* ZrNi4Sn (space group F-43m): PBEsol+DMFT theoretical band gap 0.00 eV
* Mg6S5Se (space group C2/m): PET-MAD-S 1.6 (machine-learned potential) bulk modulus 77 GPa